Ti₃V₂N₄ (001) surface in C2/m, #12, 18.6 Å thick layer; DFT (r2SCAN); work function 3.85 eV
Mg2GaGe in P21/m, (010) surface, 6.0 Å film; r²SCAN+SOC; work function 4.11 eV
BaBi₅ (100) surface in Immm, #71, 7.6 Å thick layer; r²SCAN+SOC (remark: doubtful: the cell's symmetry or starting geometry may have kept it from a lower structure); work function 3.63 eV
Cr₃Si₄ (110) surface in I4/mmm, #139, 4.3 Å thick layer; DFT (LDA) (remark: doubtful); work function 4.51 eV
AuNiBi₂ (101̄0) surface in P3̄m1, #164, 7.5 Å thick layer; DFT (PBEsol); work function 4.31 eV
HfZrB₄ (112̄0) surface in P6/mmm, #191, 9.4 Å thick layer; DFT (PBEsol); work function 4.16 eV
Ti₃MoC₃ (001) surface in Cmcm, #63, 8.6 Å thick layer; r²SCAN+SOC; work function 4.19 eV
PtSbAs (010) surface in P2₁/c, #14, 9.4 Å thick layer; DFT (PBEsol); work function 4.83 eV
La₂Rh₃Zn (101̄0) surface in P6₃/mmc, #194, 14.5 Å thick layer; hybrid DFT (HSE06); work function 2.82 eV
NbNi (110) surface in P4/mmm, #123, 7.6 Å thick layer; DFT (PBEsol); work function 4.24 eV
Zr₄NbZn₅ (110) surface in P4/mmm, #123, 7.1 Å thick layer; hybrid DFT (HSE06); work function 4.15 eV
Zr₅Ga₃, (101)-oriented film, ~7 Å thick; hybrid DFT (HSE06); work function 3.72 eV